wurtzite mercury selenide (11-20) (space group P6_3mc), 4.3 Å film
functional: DFT-LDA
ionization potential: 5.56 eV
expt.: HgSe (F-43m): ionisation energy 5.8 eV (photoelectric threshold)

YScN2 (110) (space group P4/mmm), 4.7 Å film
functional: HSE06 hybrid DFT
ionization potential: 3.35 eV

YSc2InN4 (space group I-4m2), (100) surface, 6.9 Å film
functional: DFT-LDA
ionization potential: 3.80 eV

InAlN2 (11-20) (space group P3m1), 9.9 Å film
functional: PBE+rVV10L
ionization potential: 5.34 eV

TlAlPAs (space group P3m1), (11-20) surface, 10.3 Å film
functional: WC
ionization potential: 4.89 eV

Li2ClI (11-20) (space group R-3m), 10.0 Å film
functional: HSE06 hybrid DFT
ionization potential: 6.46 eV

perovskite magnesium metagermanate (001) (space group Pnma), 5.0 Å film
functional: HSE06@PBE
ionization potential: 7.49 eV

r-BN (space group R3m), sheet, 1 layer
functional: HSE06@PBE
ionization potential: 6.62 eV